Calculated properties

Formula; Case; Method; Remark; Result
clean AlN(000-1) surface with aluminum adatoms in a (2×2) arrangement; "reaction NH2N(CH3)2(g) → NH2* + N(CH3)2* (dissociative adsorption; NH2 goes to the N rest atom and N(CH3)2 to the Al adatom) at an adatom and the nearest rest atom (bare Al and bare N), slab model with a 1.00 nm² lateral cell"; r2SCAN+rVV10; -; Bader charge on the reacting Al atom in the transition state 2.49 e
α-cristobalite SiO2(101) surface with 4.9 single silanol groups/nm²; "reaction O-Al(iBu)2* + H2O → O-Al(iBu)(OH)* + isobutane (co-reactant's ligand exchange; following O-H* + Al(iBu)3 → O-Al(iBu)2* + isobutane; the grafted Al is bonded to one O and one OH of the surface), simulation box cross-sectional area: 1.63 nm2"; r2SCAN+rVV10; charges from the smooth valence density; "net Bader charge of the reacting Al at the TS 2.38 e; net Bader charge of the reacting C at the TS -0.63 e"